Computed values

compound; symmetry; method; result
Na(H2SO4)3(HSO4); P1; hybrid DFT (HSE06); calculated band gap 7.96 eV
BaPd2Si; P63/mmc; DFT (r2SCAN); "field gradient Vzz (Ba) -18.6 ×10²¹ V/m²; field gradient's asymmetry (Ba) 0.00; quadrupole coupling size (Ba) 106 MHz; highest NQR line (Ba) 53.0 MHz; field gradient Vzz (Pd) 9.96 ×10²¹ V/m²; field gradient's asymmetry (Pd) 0.00"
Ba₆Rh₂PdAu; R3; DFT (r2SCAN); bulk modulus 26 GPa
BaPt₂Cd₄; P4₂/mnm; DFT (r2SCAN); "plasma frequency 4.76 eV; rms Fermi velocity 7.87 ×10⁵ m/s; resistivity times mean free path 18.0 ×10⁻¹⁶ Ω m²; lowest plasma frequency 4.36 eV; highest plasma frequency 5.49 eV; resistivity times mean free path along best axis 13.4 ×10⁻¹⁶ Ω m²"